Simulation summary

Nb2Ru3Zr (Cmmm, No. 65) / r2SCAN meta-GGA / C_abs/V of a small sphere in water (400–700 nm): 8.0 μm²/μm³ / C_abs/V of a small sphere in water (700–1350 nm): 5.1 μm²/μm³
Ba2Cu5S6Y (C2/m, No. 12) / r2SCAN meta-GGA / DOS-weighted average of E − E_VBM over occupied S 3p states: -3.63 eV
GaHf2Ni6 (P-3m1, No. 164) / r2SCAN meta-GGA / bare conduction-electron plasma energy Ep: 3.52 eV / minimum principal-axis bare plasma energy ħω_p,min: 3.07 eV / energy of the lowest-lying plasmon: 15.23 eV / plasmonic quality factor −ε1/ε2 at 633 nm: 0.17 / αs (opaque sample): 38 % / luminous transmittance of a 10 nm thick film: 19 %
Al2Te3 (Cc, No. 9) / r²SCAN+rVV10 / calculated band gap: 1.71 eV [observed: Al2Te3 (phase not stated): band gap 2.5 eV]
AlGeNi6 (P4/mmm, No. 123) / r2SCAN meta-GGA / shear modulus G: 104 GPa / Young's modulus E: 268 GPa / negative ratio of transverse to axial strain: 0.29 / theoretical density: 8.53 g/cc / bulk modulus B: 209 GPa / universal anisotropy index A^U: 0.48
LiUTiSe4 (Imma) / HSE06 hybrid DFT / calculated band gap: 1.12 eV
LaMn4Sn6 (I-42m, No. 121), 119Sn Mössbauer spectrum / r2SCAN meta-GGA / mean isomer shift δ with respect to CaSnO3 or SnO2: 2.14 mm/s
C8H16N2O3 (P-1, No. 2) / r²SCAN+rVV10 shifted to the HSE06 gap / static index of refraction (electronic only): 1.60 / optical dielectric constant: 2.56 / index of refraction n for 589 nm light: 1.62 / Δn (long-wavelength limit): 0.105 / birefringence value (Δn) at λ = 589 nm: 0.114 / constringence: 56